At the r²SCAN level, orthorhombic lanthanum iron oxide(010) (space group Cmcm) shows a surface energy of 0.9 J/m².
At the r²SCAN level, triclinic MgLa2GeO6(10-1) (space group P-1) shows a surface energy of 1.2 J/m².
At the r²SCAN level, rhombohedral zinc titanium nitride(10-17) (space group R-3m) shows a surface energy of 1.2 J/m².
According to r²SCAN, monoclinic V2BeO6(11-1) (space group P2) (remark: may be polar) has a surface energy of 0.7 J/m².
According to r²SCAN, orthorhombic Fe3Mn4Mo(100) (space group Fmmm) has a surface energy of 2.1 J/m².
At the r²SCAN level, tetragonal dimagnesium silicate(001) (space group I-42d) shows a surface energy of 1.3 J/m².
According to r²SCAN, tetragonal Ga3Mn4Ge(111) (space group P4/mmm) has a surface energy of 1.2 J/m².
According to r2SCAN+U+rVV10, rhombohedral MnFr4Cl6(12-32) (space group R-3c) (no spin) has a surface energy of 0.3 J/m².
According to r²SCAN, cubic AuIrTa6(100) (space group Pm-3) has a surface energy of 2.8 J/m².
According to r²SCAN, monoclinic Ag3InP2O8(111) (space group C2/m) has a surface energy of 0.5 J/m².
According to r²SCAN, orthorhombic CoSmSi2(001) (space group Cmcm) (no spin) has a surface energy of 1.6 J/m².
According to r²SCAN, orthorhombic Al2CoFe(114) (space group Imma) has a surface energy of 2.0 J/m².
At the r²SCAN level, hexagonal Ga4Mg7(11-20) (space group P-6m2) shows a surface energy of 0.8 J/m².
According to r²SCAN, rhombohedral Ir3B(10-17) (space group R-3c) has a surface energy of 2.0 J/m².
At the PBEsol level, orthorhombic Pd5CoTi2(001) (space group Cmcm) shows a surface energy of 2.0 J/m².
At the r2SCAN+D3 level, tetragonal Co2Nb(112) (space group I4/mmm) shows a surface energy of 3.1 J/m².
According to r²SCAN, orthorhombic BiPoONF2(010) (space group Pmm2) has a surface energy of 0.3 J/m².
At the r²SCAN level, the (100) surface of FrRb2As (space group Fm-3m) (remark: perhaps lowered by a distortion) shows a surface energy of 0.2 J/m².
At the r²SCAN level, monoclinic Zn2CdS3(010) (space group Cc) shows a surface energy of 0.5 J/m².
At the r²SCAN level, spinel magnesium scandium selenide(111) (space group Fd-3m) shows a surface energy of 0.7 J/m².
According to r2SCAN+U, orthorhombic Mn2PbF6(011) (space group Pmn21) has a surface energy of 0.3 J/m².
At the r²SCAN level, cubic CrCa2H6(111) (space group Fm-3m) shows a surface energy of 0.5 J/m².
According to r²SCAN, tetragonal Hf2Mn2Ba4O11(211) (space group P42/mmc) has a surface energy of 1.2 J/m².
According to r²SCAN, chalcopyrite silver gallium disulfide(102) (space group I-42d) has a surface energy of 0.5 J/m².